According to r2SCAN+rVV10, NaSr4Cu2Si2Cl3 [R-3m, no. 166] has a net magnetic moment μ of 0.00 Bohr magnetons per atom.
According to r2SCAN meta-GGA, KSc2Hf3B8O2 [P-3m1, no. 164] has a net magnetic moment μ of 0.00 Bohr magnetons per atom.
According to HSE06 hybrid DFT, cubic Sc2O3 [Ia-3, no. 206] has a net magnetic moment μ of 0.00 Bohr magnetons per atom.
According to r2SCAN meta-GGA, Sc3Mo2Tl2B8 (scandium molybdenum thallium boride) [P-6m2, no. 187] has a net magnetic moment μ of 0.00 Bohr magnetons per atom.
According to r2SCAN meta-GGA, KCa3Dy2Ru6Si6 [P4mm, no. 99] (remark: 4f moments left out) has a net magnetic moment μ of 0.00 Bohr magnetons per atom.
According to r2SCAN meta-GGA, CsNb6W3Si18N36 [P-6m2] (remark: the magnetic order is undecided) has a net magnetic moment μ of 0.02 Bohr magnetons per atom.
According to r2SCAN meta-GGA, Sc3B4Sb [P-6m2, no. 187] has a net magnetic moment μ of 0.00 Bohr magnetons per atom.
According to r2SCAN meta-GGA, Mo26Sb (molybdenum antimonide) [R-3m, no. 166] has a net magnetic moment μ of 0.00 Bohr magnetons per atom.
According to HSE06+D3, CsCuZn2Al2Te6 [C2221] has a net magnetic moment μ of 0.00 Bohr magnetons per atom.
According to r2SCAN meta-GGA, Cu55Au4Si7 (copper gold silicide) [P-1, no. 2] has a net magnetic moment μ of 0.00 Bohr magnetons per atom.
At the HSE06 hybrid DFT level, Bi12MnGa11O48 [Cmmm] (remark: the magnetic order is undecided) shows a net magnetic moment μ of 0.04 Bohr magnetons per atom.
According to r2SCAN meta-GGA, Na3V4B10F2 [R-3m] has a net magnetic moment μ of 0.00 Bohr magnetons per atom.
According to HSE06 hybrid DFT, Tl3NbO4 [Pmn21] has a net magnetic moment μ of 0.00 Bohr magnetons per atom.
At the r2SCAN meta-GGA level, YCoSi2 (yttrium cobalt silicide) [Cmcm, no. 63] shows a net magnetic moment μ of 0.00 Bohr magnetons per atom.
At the r2SCAN+rVV10 level, CuAl3PN5 [P21, no. 4] shows a net magnetic moment μ of 0.00 Bohr magnetons per atom.
According to r2SCAN meta-GGA, Cs18Br19 (cesium bromide) [P2/m, no. 10] has a net magnetic moment μ of 0.00 Bohr magnetons per atom.